First-principles data

- aqueous cleavage of the Si-O bond of Si(OH)3-OAl(OH)3⁻ (a cluster model of a silicate of Al) by water (helped by H3PO4), 3 additional explicit H₂O, etchant at 1 mol L⁻¹, associative reaction path: r2SCAN-D4/SMD//B3LYP-D4 (remark: this method missed its lab check; the change with temperature is unreliable; the metal has fewer neighbors than in many solids, so may react far more easily than its film; the metal may hold too few waters; forms with a further bridge, which can be much lower, were left out) log10 of the Eyring rate per bond in s⁻¹ (80 °C, 1 mol/L of etchant) 1.2, log10 of the Eyring rate per bond in s⁻¹ (160 °C, 1 mol/L of etchant) 1.9
- aqueous cleavage of the B-O bond of B(OH)2-OSi(OH)3 (a cluster model of borosilicate glass) by HO2⁻ (keeping its O-O bond), 3 additional explicit H₂O, etchant at 1 mol L⁻¹, associative reaction path: ωB97M-V/C-PCM//B3LYP-D4 (remark: this method missed its lab check; the change with temperature is unreliable) log10 of the Eyring rate per bond in s⁻¹ (80 °C, 1 mol/L of etchant) 5.8